Calculations on the CaScAuTe₃ (001) surface (space group P2₁/m) (film thickness 9.6 Å) with PBEsol yield an E_vac − E_VBM of 4.7 eV.
Calculations on the GdRuSi (100) surface (space group P4/nmm) (film thickness 8.3 Å) with PBEsol yield a DOS within ~0.2 eV of E_F of 0.839 states/eV per atom, a spin polarisation near the Fermi level of -7.19 % and a maximum atom-resolved spin moment of 6.843 μB.
Calculations on Mn_Fe in WFeCo₂ (space group P4/mmm) (1 of 8 replaced) with PBEsol yield a DOS within ~0.4 eV of E_F of 0.970 states/eV per atom, a spin polarisation near the Fermi level of -3.67 %, a M_tot per cell of 1.821 μB and a maximum atom-resolved spin moment of 1.135 μB.
Calculations on the Ag₄Al₅ (100) surface (space group P-1) (film thickness 4.0 Å) with PBEsol yield an electron work function of 4.4 eV.
Calculations on B_C (site 3 of 3) in Hf₄Ti₃C₃N₄ (space group R3m) (16.7% B doping) with PBEsol yield a DOS within ~0.4 eV of E_F of 0.314 states/eV per atom.
With PBEsol, we obtain for the MnFe₃Co₂ (010) surface (space group Cmmm) (film thickness 11.9 Å) a mean distance to the closest neighbouring atom of 2.394 Å, a vertical distance between the film's topmost and bottommost nuclei of 9.909 Å and a smallest interatomic separation of 2.345 Å.
With PET-OMat-S (machine-learned potential), we obtain for a neutral P vacancy in In2Al2PSb3 (space group P-4m2) (32-atom cell, from the pure elements) a formation energy of 2.1 eV.
Calculations on Co substituting for Ni in Ca4NiO6 (space group R-3c) (1 in 4) with r²SCAN (remark: doubtful: the run may have ended in a false, metastable or unconverged electronic or spin state) yield a substitution energy of -0.2 eV.